First-principles data

r2SCAN+rVV10 predicts that a free-standing (110) film of 6 cation layers cut from tetragonal (P42/nmc) ZrO2 (indexed on a 3.6 × 3.6 × 5.2 Å cell, with 2 × (O replaced by NH) on each face per 26 Å² cell) (remark: not checked against measurements; it may have no barrier to the lower form; only metastable) has a mean Bader charge of the cations in cation layer 1, counted inward from the surface and averaged over the two faces of 2.53 e, a mean Bader charge of the cations in cation layer 2, counted inward from the surface and averaged over the two faces of 2.66 e and a mean Bader charge of the cations in cation layer 3, counted inward from the surface and averaged over the two faces of 2.68 e.

PBE0-D3(BJ)//ωB97X-D3(BJ) gives the gas-phase dissociation IrCp(CO) → Ir(CO) + Cp (remark: not checked against measurements; a ground state's spin is unsure) a bond dissociation energy at 0 K of 3.21 eV.

r2SCAN+rVV10 gives monoclinic P21/c Hf<sub>0.5</sub>Zr<sub>0.5</sub>O<sub>2</sub> doped with 6.25% Si on the cation sites (epitaxially strained to the (001) plane of the polar phase at 0% biaxial strain, in its own lowest-energy orientation, single Hf<sub>15</sub>Zr<sub>15</sub>Si<sub>2</sub>O<sub>64</sub> SQS) (remark: the monoclinic phase is strongly distorted) a cell volume divided by the number of cation sites of 33.91 Å^3 and a mean biaxial stress (tension positive) of -5.2 GPa.

a collision-limit estimate on ωB97M(2)//PBE0-D3(BJ) gives the gas-phase reaction MnBr3 → MnBr2 + Br (remark: not checked against measurements) a log₁₀ of the upper-bound high-pressure-limit rate coefficient in s⁻¹ at 200 °C of 2.4, a log₁₀ of the upper-bound high-pressure-limit rate coefficient in s⁻¹ at 300 °C of 4.7 and a log₁₀ of the upper-bound high-pressure-limit rate coefficient in s⁻¹ at 400 °C of 6.2.

PBEsol ΔSCF on r2SCAN+rVV10 geometries predicts that a C atom (bonded to 3 H and C) of intact adsorbed EtSH on adsorbate-free (111) surface of CoSi<sub>2</sub> with Si/Co/Si as its top three atomic layers (0.91 nm⁻² coverage) (remark: not checked against measurements; the hole is probably overscreened in this small cell; a charge-transfer final state, so the main line may lie higher) has a core-level C 1s binding-energy shift (relative to C bonded to 3 H and C in gaseous EtSH, after adding the adsorbate-free surface's work function) of -0.35 eV.

PBE0-D3(BJ)//ωB97X-D3(BJ) gives gaseous Rh(cod)⁻ (singlet, anion of: (1,5-cyclooctadiene)rhodium) (remark: a ground state's spin is unsure) an E<sub>el</sub>(S = 1) − E<sub>el</sub>(S = 0) of -0.18 eV.

DFT (r2SCAN) gives an O atom (bonded to 2 In, 1 Ga and 1 Zn; 2.50 Å from the defect) at an O vacancy holding two H (charge +2; as one H on metal and a hydroxyl; the missing O was bonded to 2 In, 1 Ga and 1 Zn; nearest metals Ga at 2.0 Å, In at 2.2 Å, Zn at 2.5 Å, In at 2.5 Å and Zn at 3.2 Å) in InGaZnO<sub>4</sub> in the amorphous phase (remark: not checked against measurements; a learned potential made the glass; without the cell's charged background, about 0.2 eV higher per unit of positive charge; with the core hole its sign may differ) an initial-state O 1s core-level binding energy shift relative to the O average in the defect-free film of -0.17 eV and an O 1s BE shift (initial state only, same atom, defective minus pristine) of 0.12 eV.

DFT (PBEsol) predicts that wz-AlN with a cation-site Y concentration of 16.7% ((0001) film, -2% epitaxial strain, one Al<sub>40</sub>Y<sub>8</sub>N<sub>48</sub> SQS supercell, single-domain state) (remark: not checked against measurements) has an elastic stiffness coefficient c11 (Voigt notation) of 316 GPa, an elastic stiffness coefficient c12 (Voigt notation) of 153 GPa, an elastic stiffness coefficient c13 (Voigt notation) of 123 GPa, an elastic stiffness coefficient c33 (Voigt notation) of 305 GPa and an elastic stiffness coefficient c44 (Voigt notation) of 77 GPa.

rev-vdW-DF2 gives CH<sub>3</sub>CH<sub>2</sub>CH<sub>3</sub> adsorbed on Si-terminated t-MoSi<sub>2</sub>(112) a ΔE<sub>ZPE</sub>,ads of 0.01 eV, a net adsorbate charge (Bader partitioning of the electron density) of -0.04 e, a ΔWF on adsorption, 1.24 nm² per adsorbate of -0.06 eV and a top harmonic vibrational frequency of the adsorbed species of 2996 cm-1.

HSE06-D3(BJ)//r2SCAN+rVV10 gives the reaction In* + 3 F* + Hacac(g) → In vacancy + InF2(acac)(g) + HF(g) at a top In atom (originally bonded to 3 O and 3 F) on fluorinated In<sub>2</sub>O<sub>3</sub>(111) surface of the bixbyite phase at a F coverage of 3.4 nm⁻² (A = 1.78 nm² per surface cell) (remark: r2SCAN+rVV10 missed its lab check on which materials etch) an overall reaction energy per atom removed of 5.22 eV.

DD-r2SCAN predicts that interstitial H next to interstitial N in monoclinic HfO2 (P21/c) (net spin 0 μB at charge +2 and 1 μB at charge +1, in a metastable form at charge +1) (remark: one charge is never the lowest (negative U)) has a configuration-coordinate difference ΔQ between the q = +2 and q = +1 equilibrium geometries of 2.69 amu^½ Å and a max. atomic displacement, +2/+1 of 0.19 Å.

DFT (r2SCAN) predicts that N on O's site in amorphous In-Ga-Zn oxide (In:Ga:Zn = 1:1:2) (at an O site originally bonded to Ga at 1.86 Å, Ga at 1.88 Å, Zn at 1.99 Å) (remark: a learned potential made the glass; not checked against measurements, and a related check on crystals missed; one site in one model; includes a lasting rearrangement of the glass) has a transition level (+/−) above E<sub>v</sub> of 0.31 eV.

DD-RSH-CAM predicts that As on N's site in wurtzite GaN (P63mc) has a lower limit of the stable charge states of 0.00 e.

ωB97M(2)//PBE0-D3(BJ) predicts that the gas-phase reaction Y(EtCp)3 + NH3 → Y(EtCp)2(NH2) + EtCpH (remark: not checked against measurements) has an enthalpy change of the reaction at 298 K of 90.7 kJ mol⁻¹.

DFT (r2SCAN) gives a Mg<sub>i</sub> center in wurtzite BeO (P6<sub>3</sub>mc) (remark: this charge state isn't settled; may be far off, from a poor partition) a Q<sub>Bader</sub>(Mg), q = -4 of 1.70 e.

scalar-relativistic PBE0 gives an isolated pair of neutral Na and Y atoms (lowest electronic state found, head-on collision, by centre-of-mass energy) (remark: not checked against measurements) a distance of closest approach r<sub>0</sub> at E = 1 eV of 2.302 Å, a distance of closest approach r<sub>0</sub> at E = 3 eV of 1.961 Å, a distance of closest approach r<sub>0</sub> at E = 10 eV of 1.596 Å, a distance of closest approach r<sub>0</sub> at E = 30 eV of 1.285 Å, a distance of closest approach r<sub>0</sub> at E = 100 eV of 0.948 Å and a distance of closest approach r<sub>0</sub> at E = 300 eV of 0.699 Å.